[PET-OMat-S (machine-learned potential)] tetragonal lanthanum titanium gallium oxide (La2TiGaO6) in P4/mmm, No. 123: cell volume per atom = 12 Å³ per atom
[LDA] hexagonal CaHgOS in P6_3mc, No. 186, (0001) biaxial strain, ε = -0.8%: cell volume per atom = 19 Å³ per atom
[MACE-MPA-0 (machine-learned potential)] SnSiC2 in P-4m2, on the lattice of GeSiC2 (remark: without LO-TO splitting): top zone-centre optical mode = 798 cm-1
[PBE] orthorhombic titanium vanadium oxide (TiVO4) in Cmmm, No. 65, with the lattice vectors of HfVO4: mean nearest-neighbor separation = 2.006 Å, ⟨dNN⟩ (Ti site, 6-fold coordination) = 2.039 Å
[PBE+U] hexagonal manganese iron gallium oxide (Mn2FeGaO5) in P6_3/mmc, No. 194: cell volume per atom = 12 Å³ per atom
[r2SCAN] tetragonal sodium silicide (NaSi5) in P-42_1m, No. 113: cell volume per atom = 18 Å³ per atom
[optB88-vdW] BaCaNb2O6 in P4/mmm, +0.75% uniaxial strain along [100]: theoretical E_gap = 0.0 eV
[HSE06] molybdenum sulfide (MoS2), isolated sheet, +3% in-plane biaxial strain: theoretical lowest direct band-gap energy E_dir = 1.985 eV